[optB86b-vdW on r²SCAN geometries] Pd2Si (P-62m), Zr in solid solution, rich limits set by the pure elements or spontaneous vacancies, ignoring other compounds (remark: the same calculation in r2SCAN missed its lab check; this route is in doubt): Pd-rich equilibrium activation enthalpy of diffusion via V_Pd, with its most stable site as the zero of energy = 4.18 eV, Q (V_Pd mechanism, equilibrium, Si-rich, from the most stable site) = 1.96 eV